First-principles data

compound & space group & method & vibrational free energy at 50 K [meV per atom] & vibrational free energy at 100 K [meV per atom] & vibrational free energy at 200 K [meV per atom] & vibrational free energy at 298 K [meV per atom] & vibrational free energy at 600 K [meV per atom] & vibrational free energy at 1000 K [meV per atom] \\
\hline
Cs$_{2}$Mn$_{3}$Se$_{4}$ & Ibam & r2SCAN+rVV10 & 22 & 16 & -11 & -49 & -209 & -481 \\